Calculated properties

compound; system; method; Hirshfeld charge on Cr [e]; total Hirshfeld charge of the cyclopentadienyl group [e]; Hirshfeld charge on F [e]; Hirshfeld spin population on the Cr atom; Cp spin population (Hirshfeld); Hirshfeld spin population on the F atom
gaseous CrCpF⁻; sextet, anion of: (cyclopentadienyl)fluorochromium; ωB97X-D3(BJ); 0.11; -0.62; -0.49; 4.63; 0.29; 0.08